Simulation summary

compound & symmetry & system & method & remark & result \\
\hline
VF$_{3}$ & - & nanosheet & r²SCAN & - & work function 6.31 eV \\
Sc$_{3}$TaCo$_{4}$ & P4/mmm & - & r²SCAN & - & density of states within about 0.2 eV of the Fermi level 0.838 states/eV per atom \\
CoPt$_{5}$Zn$_{4}$ & P4/mmm & +0.5% biaxial strain in the (001) plane & HSE & - & density of states within about 0.2 eV of the Fermi level 0.206 states/eV per atom; spin polarisation near the Fermi level -5.10 %; largest spin moment on one atom 2.461 μB \\
Nb$_{2}$IrCo & R$\bar{3}$m & - & HSE12s & - & density of states within about 0.4 eV of the Fermi level 0.653 states/eV per atom; spin polarisation near the Fermi level -7.64 %; largest spin moment on one atom 2.117 μB \\
Hf$_{2}$Mn$_{3}$Ru & R$\bar{3}$m & - & PBEsol+DMFT & - & largest lasting moment of a d shell in the paramagnet 1.030 μB; largest instantaneous moment of a d shell 2.267 μB; mass enhancement of the quasiparticles 2.014 \\
WMo$_{2}$CrC$_{4}$ & Imm2 & Imm2 order with 67% unlike pairs & SCAN+rVV10 & doubtful: it includes the strain energy of another functional's geometry & formation energy -0.03 eV per atom \\
ZrTl$_{6}$ & Fm$\bar{3}$m & - & LDA & - & formation energy 0.03 eV per atom \\
RuCo$_{4}$NiGa$_{2}$ & R$\bar{3}$m & - & GGA-PBEsol & - & volume 11.5 Å³ per atom \\
Ba$_{2}$InBiO$_{6}$ & Fm$\bar{3}$m & - & HSE & - & calculated band gap 0.84 eV \\
TiMoN$_{2}$ & P6$_{3}$/mmc & +1.5% shear strain between [1-100] and [0001] & LAK & - & density of states within about 0.2 eV of the Fermi level 0.422 states/eV per atom \\
Al$_{3}$B$_{4}$N$_{7}$ & R3m & +0.5% uniaxial strain along [11-20] & PET-MAD-S 1.6 (machine-learned potential) & - & volume 7.8 Å³ per atom \\
Li2TiCl6 & P-31m & on the lattice of Li2TiBr6 & HSE06+D3 & - & mean distance to the nearest neighbour 2.421 Å; mean distance from the Cl site to its 3 nearest neighbours 2.556 Å \\
Sr$_{2}$AuO$_{2}$I & R$\bar{3}$m & - & HSE & - & calculated smallest direct gap 3.794 eV \\
Ga2AlN3 & P3m1 & +2% biaxial strain in the (0001) plane, other dimensions held & r²SCAN & - & energy relative to the unstrained cell 13.09 meV/atom; mean in-plane stress, positive in tension 9.293 GPa \\
W$_{2}$CrTe$_{4}$Se$_{2}$ & P3m1 & - & HSE & - & magnetic moment 0.23 μB per atom \\
RuPdSb & F$\bar{4}$3m & - & GGA-PBEsol & - & lowest optical phonon at the zone centre (negative if imaginary) 186.8 cm⁻¹ \\